Computed values

formula & case & method & remark & E$_B$(Hf 4f7/2) − E$_B$(substrate Hf 4f7/2) [eV] \\
\hline
bare (-111) surface of monoclinic HfO$_2$ & surface Hf atom (bonded to 6 O, and to F of the adsorbate; 0.9 Å below the adsorbate-free surface's top heavy atom; one of 3 alike) beside reacted F2 (split into 2 × F (on Hf)), θ = 0.76 nm⁻² & PBEsol ΔSCF on r²SCAN+rVV10 geometries & its lab check passed, but had no case like this; other products may be lower; less sure for a transition metal in a compound & 0.01 \\